crystal  space group  case  functional  result
SrIr2P2  I4/mmm  +1.5% [110] uniaxial strain  optB88-vdW  density of states N(E) averaged over approximately E_F ± 0.2 eV 0.405 states/eV per atom
ZnIn2  Fm-3m  -  DFT-PBEsol  density of states N(E) averaged over approximately E_F ± 0.2 eV 0.359 states/eV per atom; Hill shear modulus 13.31 GPa; Young's modulus (Voigt–Reuss–Hill average) 36.66 GPa; C11 70.91 GPa; C12 39.14 GPa; C44 11.83 GPa
ZrRu3N4  Cmmm  P = 6 GPa  TPSS  density of states N(E) averaged over approximately E_F ± 0.2 eV 0.887 states/eV per atom
Mn5Pd  P-3m1  on the lattice of Co5Pd  HISS  density of states N(E) averaged over approximately E_F ± 0.2 eV 0.369 states/eV per atom; DOS spin polarization near E_F -16.83 %; largest on-site spin moment 3.738 μB
Cu5Si  C2/m  lattice fixed to that of Cu5Ge  WC  density of states N(E) averaged over approximately E_F ± 0.2 eV 0.296 states/eV per atom
TiMoTaC3  P3m1  -1% [0001] uniaxial strain  DFT-HSE06  density of states N(E) averaged over approximately E_F ± 0.2 eV 0.265 states/eV per atom
MoPt3Si5  P3m1  -  mBEEF  density of states N(E) averaged over approximately E_F ± 0.2 eV 0.483 states/eV per atom
LiGa3  Cmmm  -  r2SCAN-L  density of states N(E) averaged over approximately E_F ± 0.2 eV 0.334 states/eV per atom; average v_F 11.62 10⁵ m/s